PBEsol gives anti-site disordering in PdSi (space group Pnma) (long-range order parameter S = 0.75, with 1 fully ordered and 0 fully disordered) (remark: a cell changed shape, which a film might not allow) a minimum Pd–Pd nearest-neighbor distance of 2.59 Å, a minimum Pd–Si nearest-neighbor distance of 2.27 Å and a minimum Si–Si nearest-neighbor distance of 2.30 Å.